Calculated properties

Crystal  Symmetry  Theory  Remark  ΔE_mix vs. F-43m SiGe and F-43m SiC [meV/atom]
Si2GeC  P-4m2  GGA-PBE  doubtful: the cell and its end members may not have kept one structure  448.3
Si₄GeC₃  P-43m, no. 215  PBE+D2  -  385.1